Simulation summary

| compound | system | method | remark | lost infrared intensity, normalised to one cell and quoted for a single line of matching height [km/mol] |
|---|---|---|---|---|
| α-cristobalite SiO₂(101) surface with 4.9 single silanol groups per nm² | loss peak (mostly the antisymmetric C-H stretch of CH3 bonded to Si) in the infrared difference spectrum (after less before, reacting groups only, field normal to the surface, 20 cm-1 line width) of the step O-SiMe3* + SiCl4 → O-SiCl3* + SiMe3Cl (earlier: SiMe3(NMe2) binds at O-H and loses NMe2 as HNMe2), 1.6 nm² cell | r2SCAN+rVV10 | not checked against measurements; the product may have lower forms | 16 |